DFT results

GGA-PBEsol run on Zr3Ti2NbN6 (P3m1, no. 156) finished: average DOS within approximately ±0.4 eV of the Fermi level = 0.383 states/eV per atom, Hill-averaged shear modulus G_H = 167.4 GPa, isotropic Young's modulus in the Voigt–Reuss–Hill (VRH) scheme = 420.0 GPa, C11 = 486.3 GPa, C12 = 158.4 GPa, C13 = 203.6 GPa
BLYP run on BaZn2AlGe (I4mm, no. 107) (remark: doubtful: it includes the strain energy of another functional's geometry) finished: ΔE_f = -0.35 eV atom⁻¹